DFT results

Ag2CuSbTe4 in I-42m
functional: r2SCAN+rVV10
position of the reflectivity dip: 630 nm
R at the reflectance dip: 29 %

NaTl2Ni2F7 in I4/mmm
functional: r2SCAN+U
electron effective mass m*: 0.83 mₑ